Ba2In2O5 in I4/mmm by DFT (LDA) (remark: doubtful: it includes the strain energy of another functional's geometry) => ΔE (vs. Ima2 phase) 161.5 meV/atom